GGA-PBE run on anatase TiO2 finished: lowest q = 0 optical phonon frequency ν_opt (minus sign if imaginary) = 115.1 cm-1
PET-MAD-S 1.6 (machine-learned potential) run on Ru2B3 (space group P6_3/mmc), +0.5% biaxial strain parallel to (0001) finished: lowest q = 0 optical phonon frequency ν_opt (minus sign if imaginary) = 106.5 cm-1
PBE+D3(BJ) run on PbSiN2 (space group R3m) finished: lowest q = 0 optical phonon frequency ν_opt (minus sign if imaginary) = 118.5 cm-1, mean clamped-ion dielectric constant = 7.899, orientationally averaged refractive index in the long-wavelength limit = 2.811
GGA-PBE run on wurtzite InSb (space group P63mc) finished: lowest q = 0 optical phonon frequency ν_opt (minus sign if imaginary) = 24.84 cm-1
GGA-PBEsol run on rutile MgF2 (space group P42/mnm), -2.4% biaxial strain in the (001) plane finished: lowest q = 0 optical phonon frequency ν_opt (minus sign if imaginary) = 60.27 cm-1, mean clamped-ion dielectric constant = 2.052, orientationally averaged refractive index in the long-wavelength limit = 1.432, Δn (n_e − n_o) = 0.014; vs experiment: unstrained MgF2 (P42/mnm): refractive index 1.38 (at 500 nm), size of the birefringence 0.012 (single crystal, at 589.3 nm); unstrained MgF2 (rutile, P42/mnm): electronic permittivity 1.9
GFN1-xTB (tight binding) run on In4PAs3 (space group P-43m) finished: lowest q = 0 optical phonon frequency ν_opt (minus sign if imaginary) = 17.89 cm-1
GGA-PBE run on CdZnCl4, two-dimensional crystal, biaxial in-plane strain ε = +2.4% finished: lowest q = 0 optical phonon frequency ν_opt (minus sign if imaginary) = 58.29 cm-1
PET-OMAD-S (machine-learned potential) run on Hg5Se2Te3 (space group Cm) finished: lowest q = 0 optical phonon frequency ν_opt (minus sign if imaginary) = 16.96 cm-1
GGA-PBE run on FeSi-type RuSi (space group P213) finished: lowest q = 0 optical phonon frequency ν_opt (minus sign if imaginary) = 157.3 cm-1
GGA-PBE run on Al4P3As (space group Amm2) finished: lowest q = 0 optical phonon frequency ν_opt (minus sign if imaginary) = 86.91 cm-1
GGA-PBEsol run on Al2O3 (space group R-3), +2% uniaxial strain parallel to [0001] finished: lowest q = 0 optical phonon frequency ν_opt (minus sign if imaginary) = 271.7 cm-1, mean clamped-ion dielectric constant = 3.157, orientationally averaged refractive index in the long-wavelength limit = 1.777, Δn (n_e − n_o) = -0.034; vs experiment: unstrained Al2O3 (phase not stated): electronic permittivity 3.1 (from n squared), size of the birefringence 0.008; unstrained Al2O3 (sapphire, R-3c): refractive index 1.76 (visible)
SevenNet-0 (machine-learned potential) run on Pb3ZrRu2O9 (space group Cmmm) finished: lowest q = 0 optical phonon frequency ν_opt (minus sign if imaginary) = -143.3 cm-1